DFT results

Crystal & System & Functional & Remark & Result \\
\hline
an isolated pair of neutral Cu and Y atoms & lowest electronic state found, spin-unrestricted & scalar-relativistic r²SCAN & - & net number of unpaired electrons at 0.6 Å 4; net number of unpaired electrons at 0.7 Å 2; net number of unpaired electrons at 0.8 Å 2; net number of unpaired electrons at 0.9 Å 2; net number of unpaired electrons at 1 Å 2; net number of unpaired electrons at 1.1 Å 2 \\
single gas-phase pair of neutral Ca and V atoms & lowest electronic state found, unrestricted calculation & scalar-relativistic ωB97M-V & unlike r2SCAN's & net number of unpaired electrons at 1.5 Å 3 \\
an isolated pair of neutral Ga and Nb atoms & lowest electronic state found, spin-unrestricted & scalar-relativistic MP2 & less sure, as one determinant describes the pair poorly; unlike r2SCAN's & net number of unpaired electrons at 1.8 Å 0.00 \\
single gas-phase pair of neutral Cu and Ru atoms & lowest electronic state found, unrestricted calculation & scalar-relativistic r²SCAN & - & net number of unpaired electrons at 0.3 Å 1; net number of unpaired electrons at 0.35 Å 1; net number of unpaired electrons at 0.4 Å 1; net number of unpaired electrons at 0.45 Å 1; net number of unpaired electrons at 0.5 Å 1; net number of unpaired electrons at 0.6 Å 1 \\